Simulation summary

r2SCAN+SOC gives a Pb(As) center (5-fold site) in monoclinic LaAs5 in P21/m (substituted fraction x = 1/30) (remark: doubtful: it includes the strain energy of another functional's geometry) an energy of substitution of 0.67 eV.